DFT results

Calculations on Au3InSb (gold indium antimonide) (Cmcm, #63) with r2SCAN yield a plasma frequency of 4.66 eV, a Fermi velocity v_F (rms) of 8.44 ×10⁵ m/s, a ρ_0λ product of 19.9 ×10⁻¹⁶ Ω m², a plasma frequency along the direction where it is lowest of 3.37 eV, a largest principal value of ω_p of 5.58 eV and a resistivity–mean free path product along the best axis of 14.7 ×10⁻¹⁶ Ω m².
Calculations on EuOsIrSi2 (europium osmium iridium silicide) (I-4m2, #119) with r2SCAN yield a plasma frequency of 3.77 eV, a Fermi velocity v_F (rms) of 3.87 ×10⁵ m/s, a ρ_0λ product of 14.8 ×10⁻¹⁶ Ω m², a plasma frequency along the direction where it is lowest of 3.33 eV, a largest principal value of ω_p of 4.51 eV and a resistivity–mean free path product along the best axis of 10.6 ×10⁻¹⁶ Ω m².
Calculations on La3Rh6Bi5 intermetallic (Pmmn, #59) with r2SCAN yield a plasma frequency of 2.19 eV, a Fermi velocity v_F (rms) of 2.70 ×10⁵ m/s, a ρ_0λ product of 30.4 ×10⁻¹⁶ Ω m², a plasma frequency along the direction where it is lowest of 1.84 eV, a largest principal value of ω_p of 2.76 eV and a resistivity–mean free path product along the best axis of 21.2 ×10⁻¹⁶ Ω m².
Calculations on Y2Cu6Al intermetallic (P-3m1, #164) with r2SCAN yield a plasma frequency of 4.39 eV, a Fermi velocity v_F (rms) of 5.24 ×10⁵ m/s, a ρ_0λ product of 15.0 ×10⁻¹⁶ Ω m², a plasma frequency along the direction where it is lowest of 4.13 eV, a largest principal value of ω_p of 4.87 eV and a resistivity–mean free path product along the best axis of 13.0 ×10⁻¹⁶ Ω m².
With r2SCAN, we obtain for La2Ni3IrGe4 (lanthanum nickel iridium germanide) (P-4m2, #115) a plasma frequency of 3.81 eV, a Fermi velocity v_F (rms) of 4.36 ×10⁵ m/s, a ρ_0λ product of 15.6 ×10⁻¹⁶ Ω m², a plasma frequency along the direction where it is lowest of 2.21 eV, a largest principal value of ω_p of 4.40 eV and a resistivity–mean free path product along the best axis of 11.9 ×10⁻¹⁶ Ω m².
With r2SCAN, we obtain for LaMgAg2 intermetallic (Amm2, #38) a plasma frequency of 4.15 eV, a Fermi velocity v_F (rms) of 4.46 ×10⁵ m/s, a ρ_0λ product of 14.0 ×10⁻¹⁶ Ω m², a plasma frequency along the direction where it is lowest of 2.91 eV, a largest principal value of ω_p of 4.74 eV and a resistivity–mean free path product along the best axis of 11.6 ×10⁻¹⁶ Ω m².
With r2SCAN, we obtain for CrGa2Sb2 (chromium gallium antimonide) (Ibam, #72) a plasma frequency of 1.16 eV, a Fermi velocity v_F (rms) of 3.23 ×10⁵ m/s, a ρ_0λ product of 144 ×10⁻¹⁶ Ω m², a plasma frequency along the direction where it is lowest of 0.84 eV, a largest principal value of ω_p of 1.35 eV and a resistivity–mean free path product along the best axis of 107 ×10⁻¹⁶ Ω m².
Calculations on Ce3Al (P21/m) with r2SCAN yield a plasma frequency of 1.68 eV, a Fermi velocity v_F (rms) of 1.27 ×10⁵ m/s, a ρ_0λ product of 26.9 ×10⁻¹⁶ Ω m², a plasma frequency along the direction where it is lowest of 1.43 eV, a largest principal value of ω_p of 1.83 eV and a resistivity–mean free path product along the best axis of 23.0 ×10⁻¹⁶ Ω m².